Computed values

crystal, case, functional, remark, ΔE_rxn (separated reactants → separated products) [eV]
silicon dangling bond back-bonded to three oxygen atoms near the interface of SiO₂ with Si₀.₇₅Ge₀.₂₅(001) coherently strained to Si, "3.6 Å into the amorphous SiO2 from interface 2, total charge 0, reaction: Si• + HF → Si-F + H", LC-ωPBE, one path at one site in one model; not checked against measurements, -1.07